DFT results

At the r2SCAN+SOC level, a neutral Pt monovacancy (V$_{Pt}$) (5-fold site) in tetragonal Ca$_{2}$Pt$_{3}$AlGe$_{4}$ (P$\bar{4}$m2, no. 115) (supercell size: 30 atoms, reference: pure elements) (remark: doubtful: it includes the strain energy of another functional's geometry) shows a defect formation energy of 1.87 eV.